First-principles data

When the (10-10) MAX-phase Zr2InN surface (half a plane of N termination above Zr2In) is calculated with DFT (r2SCAN), the tensile surface stress averaged over directions is 0.0 N/m.
We ran DFT (r2SCAN) on the (110) cubic TbCu4Ag surface [F-43m, no. 216] (half a plane of Cu termination above TbCu2Ag) and found that its tensile surface stress averaged over directions is 1.0 N/m.
We ran DFT (r2SCAN) on the (101) tetragonal LaCoAsN surface [P4/nmm, no. 129] (AsN termination above Co) and found that its tensile surface stress averaged over directions is -0.9 N/m.
We ran DFT (r2SCAN) on the (100) orthorhombic YIrSi2 surface [Immm, no. 71] (YIrSi2 termination above YIrSi2) and found that its tensile surface stress averaged over directions is 2.1 N/m.
When the (110) chalcopyrite AgInS2 surface [I-42d, no. 122] (AgInS2 termination above AgInS2) is calculated with DFT (r2SCAN), the tensile surface stress averaged over directions is 0.4 N/m.
When the (130) surface of SrCaMgSbP [Cmc21] (ending in Ca over Mg) is calculated with r2SCAN+rVV10, the tensile surface stress averaged over directions is 0.4 N/m.
When the (001) tetragonal Rb2KScF6 surface [I4/m, no. 87] (half a plane of Rb termination above F) is calculated with DFT (r2SCAN), the tensile surface stress averaged over directions is -0.7 N/m.
When the (112) tetragonal BaCuAgSb2 surface [P4/nmm, no. 129] (Cu termination above Sb) is calculated with r2SCAN+rVV10, the tensile surface stress averaged over directions is 0.4 N/m.